First-principles data

Crystal & Space group & System & Functional & Remark & Result \\
\hline
gaseous SiCl2(NMe2)2 & - & name: dichlorobis(dimethylamino)silane & binary-encounter-Bethe (BEB) theory on G0W0 levels//ωB97X-D3(BJ) & not checked against measurements & k_ion (Maxwellian electrons, k_BT = 2 eV) 6.1e-16 m³/s; k_ion (Maxwellian electrons, k_BT = 3 eV) 5e-15 m³/s; k_ion (Maxwellian electrons, k_BT = 5 eV) 3.4e-14 m³/s; k_ion (Maxwellian electrons, k_BT = 10 eV) 1.8e-13 m³/s \\
α-cristobalite SiO2(101) at a single-silanol coverage of 4.9 groups/nm² & - & etch step (*O)3SiF + HF(g) + H2O(g) → (*O)2SiF2 + *OH + H2O(g) (HF breaking the Si-O back bond, with H2O as the proton's relay; biaxially strained by +2%), 1.70 nm² cell & HSE06-D3(BJ)//r²SCAN+rVV10 & not checked against measurements & total binding energy of the two coadsorbed reactants relative to the free molecules and surface (negative if bound) -1.28 eV; ΔE (separated reactants → separated products) 0.02 eV; rxn energy (sep. reactants → sep. products, best site found) -0.28 eV; energy of the adsorbed products relative to the separated reactants -0.55 eV \\
interstitial H in amorphous Sn-Zn oxide (Sn:Zn = 1:1) & - & Fermi level at the conduction band minimum, against ½H2 & HISS & a learned potential made the glass; not checked against measurements & σ_Ef at the most stable site, over samples, q = +1 0.11 eV; standard deviation among samples of the energy of formation at the energetically most favourable site for charge -1, considering only hydridic H at charge -1 0.24 eV \\
Ir(111)-(2×2) with 0.25 ML of O in fcc sites & - & C atom (in C4H11NSi; bonded to 2 H, N and C; one of 2 alike) of reacted SiH3(NEt2) (split into C4H11NSi (on Ir and O), OH (with O from the slab, with no bond to the surface) and H (on Ir)), coverage 0.98 per nm² & r²SCAN ΔSCF on r²SCAN+rVV10 geometries & not checked against measurements; other products may be lower & core-level C 1s binding-energy shift (relative to C bonded to 2 H, N and C in gaseous SiH3(NEt2), after adding the adsorbate-free surface's work function) -0.75 eV; initial-state part of the C 1s shift (relative to C bonded to 2 H, N and C in gaseous SiH3(NEt2), after adding the adsorbate-free surface's work function) 1.30 eV; final-state (screening) part of the C 1s shift (relative to C bonded to 2 H, N and C in gaseous SiH3(NEt2), after adding the adsorbate-free surface's work function) -2.05 eV \\
the gas-phase silylation PtCl2(CO)2 + Si2Cl6 → Pt(SiCl3)Cl(CO)2 + SiCl4 & - & - & ωB97X-D3(BJ) & - & entropy of the singlet transition state relative to the separated reactants at 298 K and 1 bar -200.4 J/(mol K); zero-point energy correction to the activation enthalpy from separated reactants (singlet pathway) 1.1 kJ/mol \\
a-InGaZnO4 terminated by OH at an areal density of 6.9 nm⁻² & - & band of the O-H stretch of weakly hydrogen-bonded OH bonded to two Zn (one mode per cell) at the reacting site before the step O-H* + O-SiH3* → (O)2SiH2* + H2 (earlier: SiH3(NiPr2) binds at O-H and loses NiPr2 as HNiPr2), 1.2 nm² cell & rev-vdW-DF2 & not checked against measurements; one small patch, and a learned potential made the glass & absolute IR intensity A per cell (E-field perpendicular to the surface) 17 km/mol \\
TiSi2 & Cmcm & Ga migration by the interstitial mechanism, axes a < c < b & optB86b-vdW on r²SCAN geometries & not checked against measurements & activation energy for migration in the [100] direction 1.09 eV; migration energy in the (010) plane 1.14 eV; E_m (3D) 1.97 eV; solution energy at the highest saddle point, relative to bulk Ga 5.33 eV; energy of the true interstitial relative to the lowest-energy configuration, in which it occupies a host site 0.38 eV; E_m for the direct interstitial mechanism, solute never residing on a host site 1.76 eV \\
fluorinated α-Al2O3(1-102) (8.2 nm⁻² terminal F, 8.2 nm⁻² bridging F) with adsorbed O3 & - & coverage 0.82 per nm², intact & r²SCAN+rVV10 & not checked against measurements; the surface is metastable, as it has a lower form; a bond of the surface opens & E_ad (negative values indicate attraction to the surface) -0.97 eV \\
argutite (GeO2) & - & Co in an interstitial position & r²SCAN with HSE06 band edges & a lower state may be missing; less sure for a partly filled d or f shell; an unsure finite-size correction; the host's gap may be too narrow & (3+/2+) level relative to the valence band maximum 1.72 eV; (3+/2+) level's depth below the conduction band minimum 2.03 eV \\
4H-SiC(0001):H (1 ML H on the top Si layer) after substitution of 9.2 H nm⁻² by I & - & removal of one surface atom as SiI3(g), 0.98 nm² cell & RPBE//r²SCAN+rVV10 & not checked against measurements; a rebuilt layer, which a real surface needn't reach; an upper bound; on the hexagonally stacked one of this polytype's two terraces & ΔE_rem (minimum over sites found, any ligands supplied by the surface) -0.15 eV \\
OH-functionalized Si(111) surface with one group bonded to each top-layer Si & - & band of the umbrella of CH3 bonded to Si (3 modes per cell) at the reacting site after the step O-H* + SiMe3(NMe2) → O-SiMe3* + HNMe2, 1.2 nm² cell & rev-vdW-DF2 & not checked against measurements; an idealized termination; the product may have lower forms & absolute IR intensity A per cell (E-field perpendicular to the surface) 19 km/mol \\
(2×1)-reconstructed Si0.5Ge0.5(100) with each dimer atom capped by a single H & - & Cl atom (in Cl3In; bonded to In, and to Si of the surface) of reacted InCl3 (inserted into a surface Ge-Si bond), coverage 0.82 per nm² & HSE06 ΔSCF on r²SCAN+rVV10 geometries & not checked against measurements; one random arrangement of the alloy; other products may be lower & Cl 2p3/2 binding energy minus that of Cl bonded to In in gaseous InCl3 -1.59 eV \\
monoclinic ZrO2 & P21/c & Hf–Ti complex (Hf_{Zr}–Ti_{Zr}), charge -2, spin 1, about C1 symmetry, nucleus: Zr with 7 O at 1.98 to 2.32 Å, 3.93 Å from the atom with the most spin & r²SCAN on HSE06 geometries & not checked against measurements & ⁹¹Zr quadrupole coupling constant C_Q -32.9 MHz \\
AlH2Cl* dissociating to AlHCl* + H* on Al/Cu-terminated η2-CuAl(001) (b < c < a) & - & - & harmonic transition-state theory on optB88-vdW//rev-vdW-DF2 & the same calculation in rev-vdW-DF2 missed its lab check on barriers & 200 °C forward rate constant, log10(k/s⁻¹) 5.4; 300 °C forward rate constant, log10(k/s⁻¹) 6.8; 400 °C forward rate constant, log10(k/s⁻¹) 7.7; log10 k_b (s⁻¹ per site, unit coverages) at 300 °C 7.2; log10 of the reaction probability per incident gas molecule at 300 °C 0.0 \\
ordered Hf0.5Zr0.5O2 & Pc & Al–Ti complex (Al_{Zr}–Ti_{Hf}), polar orthorhombic phase, Hf and Zr in alternate (001) planes, charge 0, spin 1/2, about C1 symmetry, nucleus: Al with 6 O at 1.92 to 1.98 Å, part of the defect, 1.97 Å from the atom with the most spin & HSE06 & a lower, rearranged state exists & aluminum-27 nuclear quadrupole coupling eQV_zz/h 3.42 MHz; electric field gradient asymmetry parameter 0.45; local spin population from Voronoi analysis -0.008 electrons; integrated s spin density inside the atomic PAW sphere -0.003 electrons; local p-channel spin population (PAW-sphere projection) -0.004 electrons; d-orbital spin population in the atom's PAW sphere -0.001 electrons \\
transition state for C diffusion into Al-terminated NiAl(100) & - & 1.5 C atoms/nm², between its most stable site on the surface and that up to 2.15 Å deep & rev-vdW-DF2 & the saddle leads to a state with a displaced host atom & maximum displacement of the host atoms 1.42 Å; energy cost of distorting the host lattice 1.18 eV \\
HfO2 & - & recoiling Hf atom, monoclinic baddeleyite structure, axes a < b < c, β = 99°, bonded to 7 O, 192-atom cell at 0 K, kicked along [-1 0.71 -0.52], 22° from pointing at a bonded neighbour, on a line that passes 0.8 Å from the O atom 4.9 Å ahead & r²SCAN molecular dynamics & - & greatest distance of the primary recoil atom from its original site for an initial kinetic energy of 11.9 eV 1.28 Å; greatest distance of the primary recoil atom from its original site for an initial kinetic energy of 17.2 eV 1.68 Å; greatest distance of the primary recoil atom from its original site for an initial kinetic energy of 20.6 eV 1.96 Å; greatest distance of the primary recoil atom from its original site for an initial kinetic energy of 24.8 eV 2.24 Å; greatest distance of the primary recoil atom from its original site for an initial kinetic energy of 29.7 eV 2.54 Å; greatest distance of the primary recoil atom from its original site for an initial kinetic energy of 32.6 eV 2.70 Å \\
MgZnSe2 & P-4m2 & Er on Mg's site, an ordered alloy, with the pure elements as reservoirs & HSE06 & the guest's 4f shell is frozen; not checked against measurements & formation energy with the Fermi level at midgap -0.89 eV; defect charge state q (E_F at midgap) 1 e; defect formation energy at the valence band maximum (q = +1) -2.36 eV \\
hydroxylated wurtzite ZnO(0001), with 5.6 bridging OH per nm² & - & O atom (in C9H21O3Ti; bonded to C and Ti; one of 2 alike) of the adsorbed product of the step O-H* + Ti(OiPr)4 → O-Ti(OiPr)3* + iPrOH, coverage 0.92 per nm² & HSE06 ΔSCF on r²SCAN+rVV10 geometries & its lab check passed, but had no case like this; the slab has an unscreened polarization field; the slab's own field lowers the top's lines by roughly 0.2 eV against the substrate's; the product may have lower forms & O 1s core-level binding energy (CLBE, from the surface's pre-adsorption vacuum level, aligned to one measured peak) 533.29 eV; E_B(O 1s) − E_B(substrate O 1s) 0.18 eV \\
a-InGaZnO (In:Ga:Zn = 1:4:1) & - & Ga atom (neighbours O at 1.88, 1.90 and 1.98 Å; H at 2.16 Å; nearest metal Ga at 2.64 Å; 1.57 Å from the defect) at an O vacancy with one H 2.2 Å away (charge 0; as H on metal; the missing O was bonded to 3 Ga; the metals nearest to the vacant site are Ga at 1.6 Å, Ga at 1.7 Å, Ga at 2.4 Å, Ga at 3.7 Å and Ga at 3.7 Å) & r²SCAN & not checked against measurements; a learned potential made the glass; this method's Ga and In couplings were 30 to 70% too small in two measured radicals; the isotropic part lacks core polarization; this form is never the stable one in HSE06 & A_iso(⁶⁹Ga) 1616 MHz; ⁶⁹Ga hyperfine tensor principal component with the smallest absolute value 1566 MHz; ⁶⁹Ga hyperfine principal value (intermediate in magnitude) 1573 MHz; gallium-69 principal hyperfine parameter A of largest magnitude 1708 MHz \\
a-In-Ga-O (cation ratio In:Ga = 3:1) & - & O atom (bonded to 3 In; 2.61 Å from the defect) at an O vacancy holding one H (charge -1; as H on metal; the missing O was bonded to 2 In and 2 Ga; nearest metals Ga at 1.8 Å, In at 2.3 Å, In at 2.6 Å, Ga at 3.4 Å and Ga at 3.5 Å) & r²SCAN & not checked against measurements; a learned potential made the glass; the structure isn't a minimum in HSE06; it may ionize in a larger cell; metals trap two of the electrons, and in HSE06 such forms are almost never as stable as charge +1; includes a lasting rearrangement of the glass; without the cell's charged background, about 0.2 eV higher per unit of positive charge; with the core hole its sign may differ & initial-state ΔBE(O 1s) vs. the O mean in the defect-free film 0.02 eV; defect-induced initial-state shift in the O 1s binding energy of the same atom 0.31 eV \\
a-In-Ga-O (cation ratio In:Ga = 1:1) & - & Ga atom (with a share of the trapped electrons; neighbours O at 1.91, 1.92 and 1.94 Å; nearest metal In at 2.69 Å; 1.72 Å from the defect) at an O vacancy holding one H (charge -1; as H on metal; the missing O was bonded to 3 In and 1 Ga; nearest metals In at 1.6 Å, Ga at 1.7 Å, In at 2.4 Å, In at 2.4 Å and Ga at 3.6 Å) & r²SCAN & such values missed their lab check; a learned potential made the glass; metals trap two of the electrons, and in HSE06 such forms are almost never as stable as charge +1 & quadrupole interaction constant C_Q of the ⁷¹Ga nucleus -15.5 MHz; quadrupolar asymmetry parameter η_Q 0.77 \\
gas-phase dissociative ionization e⁻ + RhCp(vtms)(CO) → RhCp(CO)⁺ + SiMe3(vinyl) + 2 e⁻ & - & vtms: vinyltrimethylsilane & PBE0-D3(BJ)//ωB97X-D3(BJ) & not checked against measurements & thermodynamic energy threshold E_thr at 0 K 8.89 eV \\
an O vacancy near the interface of SiO2 on Si0.75Ge0.25(001) strained to Si & - & 2.0 Å into the amorphous SiO2 from interface 1, total charge 0, reaction: Si-Si + NH3 → Si-NH2 + H-Si & HSE06 & one path at one site in one model; an end point may not be fully relaxed; more than one step, with one saddle converged; not checked against measurements & E_a,fwd 0.88 eV \\
diffusion of the Al self-interstitial along the coincidence interface of RuAl(110) with O-terminated α-quartz SiO2(0001) & - & matched at 10:6 surface cells, rotated by 0°, SiO2 strained by 1.1% and -1% & r²SCAN & this method missed its lab check; an idealized interface; the host has moments that may be an artifact; not relaxed in its magnetic state; the defect's lowest form includes an antisite, and might come apart; a path might leave an antisite behind; the interface was relaxed in a higher electronic state & lowest activation energy for migration along the boundary minus that in the bulk 1.32 eV; migration barrier in the easiest direction minus the bulk's, plus the segregation energy -4.06 eV \\
gallium phosphide GaP & - & interstitial Ga, net spin 0 μB at charge +3 and 1 μB at charge +2 & r²SCAN & one charge would lose its carrier to a band; such barriers missed their lab check, and real ones can be far lower & classical barrier to hole trapping by the defect in charge state +2, from configuration-coordinate curves 0.05 eV; Marcus hole-capture barrier, q = +2 0.05 eV \\
parallel bilayer of H-WTe2 on PtS2 in AbC CaC stacking & - & sites lettered from the bottom, anions in capitals, strained to a common lattice & rev-vdW-DF2 & not checked against measurements & electrostatic potential difference (vacuum above minus vacuum below) 186.8 mV \\
indium phosphide InP & - & Cr hopping between interstitial positions, path: the lowest for long-range travel, charge +1 & r²SCAN & this method missed its lab check & diffusion barrier at -1.5% volume change under isotropic (hydrostatic) strain 0.780 eV; diffusion barrier at +1.5% volume change under isotropic (hydrostatic) strain 0.787 eV; minimum hopping barrier among orientations at ε_biaxial = -2% in the (001) plane 0.750 eV; minimum hopping barrier among orientations at ε_biaxial = +2% in the (001) plane 0.755 eV; migration energy at -1% strain under uniaxial stress along [110], most favorable orientation 0.772 eV; migration energy at +1% strain under uniaxial stress along [110], most favorable orientation 0.779 eV \\
reaction MoF6* + SiH3* → MoF5* + SiH3F* on tetragonal MoSi2(110) with a mixed Mo/Si termination & - & - & rev-vdW-DF2 & this method puts whole depositions too far uphill & reaction energy with each species adsorbed separately -2.18 eV \\
film of HfO2 on SiO2-covered Si(001) & - & O atom (bonded to 1 Si at 1.60 Å and 1 Hf at 2.01 Å with an angle of 129°; 1.9 Å from the defect's centre; 1.0 Å into the amorphous HfO2 from the SiO2/HfO2 interface nearest the channel's upper face) at an O vacancy (charge +2; 2.7 Å into the amorphous HfO2 from the SiO2/HfO2 interface nearest the channel's upper face) in a stack & HSE06 & one small model of the interface & IAO atomic charge of oxygen in the electronic ground state -0.87 e \\
hydroxylated anatase TiO2(001), with 4.7 terminal OH per nm² & - & O atom (in CH3O3S; bonded to S, and to Ti of the surface; one of 2 alike) of the adsorbed product of the step OH* + MeSO3H → O3SMe* + H2O, coverage 0.78 per nm² & r²SCAN+rVV10 & the real surface's full reconstruction is left out; the product may have lower forms & bond distance R(O–S) 1.50 Å; O–Ti(surf) bond length 2.02 Å; vertical position with respect to the top non-H surface atom prior to adsorption 0.4 Å \\
cyclo[CH2CHCHCHCHCH] on Ru(10-15) + 11.8 O/nm² & - & 1.35 nm² cell & rev-vdW-DF2 & an adsorbed state may be short-lived; the search may have missed a lower arrangement of the layer & nearest surface Ru distance from adsorbate C 2.51 Å; longest intra-adsorbate C-C bond length 1.50 Å \\